DFT results

1. trigonal Ti2Os3Al (P-3m1, trigonal): r²SCAN V/N 14.2 Å^3/atom
2. tetragonal Sr2LaAl2O7 (I4/mmm, tetragonal): r²SCAN V/N 12.0 Å^3/atom